Simulation summary

Mg4Sc5Au (space group P4/mmm), Al substituting for Mg (8-fold site), 1 in 16 by HSE06 => DOS near EF (about ±0.4 eV) 0.645 states/eV per atom
cobalt nickel indium antimonide (CoNiInSb) (space group Pmma), B_i⁰ defect, 32-atom cell by PBEsol => DOS near EF (about ±0.4 eV) 0.651 states/eV per atom, electron spin polarization in an energy window around EF -16.66 %, highest spin moment of any atom 0.891 μB
Fe6Co5NiPt2 intermetallic (space group Amm2) by PBEsol => DOS near EF (about ±0.4 eV) 0.995 states/eV per atom, electron spin polarization in an energy window around EF -52.78 %, highest spin moment of any atom 2.775 μB, ΔE_mix vs. I4mm Fe3Co3Pt and I4mm Fe3Ni3Pt 14.83 meV/atom
Ga1 In1 P1 Sb1 (space group P3m1), Sn_In defect, 11.1% Sn by PBEsol => DOS near EF (about ±0.4 eV) 0.225 states/eV per atom
Au5AgGa intermetallic (space group P4/mmm), V_Ag⁰ defect, 28-atom cell by r2SCAN => DOS near EF (about ±0.4 eV) 0.301 states/eV per atom
Bi2 Cl1 O4 Sm1 (space group P4/mmm) by PBEsol => DOS near EF (about ±0.4 eV) 0.687 states/eV per atom, electron spin polarization in an energy window around EF 99.06 %, highest spin moment of any atom 4.964 μB
palladium mercury arsenide (Pd5HgAs) (space group P4/mmm), Hg_i⁰ defect, 28-atom cell by r2SCAN+D3(BJ)-ATM => DOS near EF (about ±0.4 eV) 0.292 states/eV per atom
nickel aluminum oxide (Ni2AlO4) (space group I4_1/amd), Sn_Al defect, 1 in 4 by mBEEF => DOS near EF (about ±0.4 eV) 0.389 states/eV per atom, electron spin polarization in an energy window around EF 95.14 %, total magnetization of the cell 13 μB, highest spin moment of any atom 1.461 μB